tetragonal Nb2AlMo (P4/mmm, #123) was studied in DFT-PBEsol (remark: without LO-TO splitting), where its highest-frequency Γ mode without LO–TO splitting equals 302 cm⁻¹. Within vdW-DF3-opt2, trigonal ZrCo2P2 (P-3m1, #164) (remark: without LO-TO splitting) is found to have a highest-frequency Γ mode without LO–TO splitting of 408 cm⁻¹. CdSiP2 (I-42d) (at 1 GPa) was studied in DFT-r2SCAN (remark: without LO-TO splitting), where its highest-frequency Γ mode without LO–TO splitting equals 487 cm⁻¹. Within PET-OMat-S (machine-learned potential), tetragonal CaSrZnN2 (I4mm, #107) (remark: without LO-TO splitting) is found to have a highest-frequency Γ mode without LO–TO splitting of 670 cm⁻¹. Within SevenNet-l3i5+D3(BJ) (machine-learned potential), rhombohedral GeSbTe3 (R-3, #148) (remark: without LO-TO splitting) is found to have a highest-frequency Γ mode without LO–TO splitting of 259 cm⁻¹. Within DFT-PBEsol, rhombohedral GaPTe2 (R-3m, #166) (remark: without LO-TO splitting) is found to have a highest-frequency Γ mode without LO–TO splitting of 207 cm⁻¹. Within rVV10, W3SnS6Se2 (P3m1) (remark: without LO-TO splitting) is found to have a highest-frequency Γ mode without LO–TO splitting of 392 cm⁻¹. Within DFT-PBEsol, orthorhombic Sc4As3S (Cmmm, #65) ((001) biaxial strain, ε_∥ = +2%, ε_⊥ = 0) (remark: without LO-TO splitting) is found to have a highest-frequency Γ mode without LO–TO splitting of 271 cm⁻¹. Within DFT-HSE06, MoSi2-type Ti2Pd (I4/mmm, #139) (-4.5% (100) biaxial strain) (remark: without LO-TO splitting) is found to have a highest-frequency Γ mode without LO–TO splitting of 343 cm⁻¹. Within DFT-r2SCAN, tetragonal PdCuPO (P4/nmm, #129) (remark: without LO-TO splitting) is found to have a highest-frequency Γ mode without LO–TO splitting of 508 cm⁻¹. Au2SiSe3 (Imm2) was studied in DFT-PBEsol (remark: without LO-TO splitting), where its highest-frequency Γ mode without LO–TO splitting equals 406 cm⁻¹. Within DFT-PBEsol, rhombohedral ordered In0.8Al0.2N (R3m, #160) (remark: without LO-TO splitting) is found to have a highest-frequency Γ mode without LO–TO splitting of 736 cm⁻¹. Within r2SCAN+D3(BJ), monoclinic K2AuLiS2 (C2/m, #12) (remark: without LO-TO splitting) is found to have a highest-frequency Γ mode without LO–TO splitting of 610 cm⁻¹. rhombohedral ScIr2Ga4 (R-3m, #166) was studied in DFT-PBEsol (remark: without LO-TO splitting), where its highest-frequency Γ mode without LO–TO splitting equals 279 cm⁻¹. Within DFT (LDA), Pb2ZnSeTe2 (I-4m2) (remark: without LO-TO splitting) is found to have a highest-frequency Γ mode without LO–TO splitting of 174 cm⁻¹. monoclinic HfS3 (P21/m, #11) (uniaxially strained by +3% along [100]) was studied in DFT (LDA) (remark: without LO-TO splitting), where its highest-frequency Γ mode without LO–TO splitting equals 506 cm⁻¹. In experiments on unstrained HfS3 (ZrSe3 type, P21/m), the highest zone-centre phonon is 525 cm⁻¹ (Bu mode, S-S pair stretch, infrared transmission). Within DFT-r2SCAN, orthorhombic MnPt2 (Immm, #71) (fixed VPt2 cell) (remark: without LO-TO splitting) is found to have a highest-frequency Γ mode without LO–TO splitting of 227 cm⁻¹. C15 LaRh2 (Fd-3m, #227) was studied in DFT-r2SCAN (remark: without LO-TO splitting), where its highest-frequency Γ mode without LO–TO splitting equals 233 cm⁻¹. trigonal LaYO3 (P-3m1, #164) was studied in DFT-PBEsol (remark: without LO-TO splitting), where its highest-frequency Γ mode without LO–TO splitting equals 544 cm⁻¹. orthorhombic Sr3Fe2O5 (Immm, #71) (under 2 GPa) was studied in DFT-PBEsol (remark: doubtful; without LO-TO splitting), where its highest-frequency Γ mode without LO–TO splitting equals 599 cm⁻¹. Within DFT-HSE06, monoclinic Pd4AuSn (C2/m, #12) (uniaxial [001] strain of +1.5%, laterally clamped) (remark: without LO-TO splitting) is found to have a highest-frequency Γ mode without LO–TO splitting of 193 cm⁻¹. tetragonal LiAg3I4 (I-42m, #121) was studied in PBEsol+D3 (remark: without LO-TO splitting), where its highest-frequency Γ mode without LO–TO splitting equals 320 cm⁻¹. trigonal Si5C (P3m1, #156) (-1.6% (0001) biaxial strain) was studied in Tersoff (force field) (remark: without LO-TO splitting), where its highest-frequency Γ mode without LO–TO splitting equals 845 cm⁻¹. tetragonal ordered Si0.1Ge0.9 (I-4m2, #119) (uniaxially strained by -0.8% along [110]) was studied in PET-OMAD-S (machine-learned potential) (remark: without LO-TO splitting), where its highest-frequency Γ mode without LO–TO splitting equals 381 cm⁻¹.